DFT (LDA) predicts that tetragonal BaCaZn(100) (space group P4/nmm, tetragonal) (film 9.6 angstroms in thickness) has a vacuum work function of 1.6 eV.
hybrid DFT (HSE06) gives the (001) surface of WMo2Si6 (space group Fmmm) (6.8 Å film) a vacuum work function of 4.2 eV.
BEEF-vdW gives tetragonal BaPt₂Zn₂(100) (space group I4/mmm, tetragonal) (film 10.8 angstroms in thickness) a vacuum work function of 3.6 eV.
DFT (r2SCAN) gives the (110) surface of TiAu2Cu (space group P4/mmm) (4.2 Å film) a vacuum work function of 4.4 eV.
MS-PBEl gives orthorhombic TiV₂C₂(010) (space group Immm, orthorhombic) (film 8.0 angstroms in thickness) a vacuum work function of 3.9 eV.
HISS gives monoclinic Ti₂Se(001) (space group C2/m, monoclinic) (film 9.1 angstroms in thickness) a vacuum work function of 3.4 eV.
HISS predicts that a (010)-oriented film of Co₂Pt₂NiAl (roughly 7 angstroms thick, using the ordered phase's crystallographic axes, outermost aluminum atoms replaced by ruthenium) (remark: doubtful) has a vacuum work function of 4.6 eV.
optPBE-vdW predicts that tetragonal PtIn₅(110) (space group I4/mcm, tetragonal) (film 10.5 angstroms in thickness) has a vacuum work function of 4.2 eV.
hybrid DFT (HSE06) gives tetragonal BaZn₂AlSn(100) (space group I4mm, tetragonal) (film 9.2 angstroms in thickness) a vacuum work function of 3.5 eV.
DFT (r2SCAN) gives a 2D form of monoclinic HfV₂SnS₈ (space group Pm, monoclinic) (number of layers: 2) a vacuum work function of 6.3 eV.
hybrid DFT (HSE06) predicts that trigonal VHfNbC₃(11-20) (space group P3m1, trigonal) (film 9.4 angstroms in thickness) has a vacuum work function of 3.6 eV.
r²SCAN+SOC predicts that hexagonal Nb₄InC₂P(11-20) (space group P-6m2, hexagonal) (film 6.4 angstroms in thickness) has a vacuum work function of 3.8 eV.
DFT (r2SCAN) predicts that monoclinic In₄Bi(010) (space group C2/m, monoclinic) (film 9.4 angstroms in thickness) has a vacuum work function of 4.0 eV.
DFT (r2SCAN) predicts that a (010)-oriented film of Ca₃YZr₂N₆ (thickness ≈ 10 Å, indexed as {11-20} in the underlying hexagonal cell, Sr substituted for the outermost Ca) has a vacuum work function of 3.3 eV.
DFT (PBEsol) predicts that orthorhombic Pt₃Cu₂In(010) (space group Cmmm, orthorhombic) (film 6.0 angstroms in thickness) has a vacuum work function of 5.0 eV.
DFT (LDA) gives tetragonal TiNi₄(110) (space group I4/m, tetragonal) (film 11.9 angstroms in thickness) a vacuum work function of 4.8 eV.